Computed values

| compound | space group | method | computed excess of the least direct gap over the band gap by DD-RSH-CAM [eV] |
|---|---|---|---|
| GeInPSi | Cc | DD-RSH-CAM with spin-orbit coupling | 0.00 |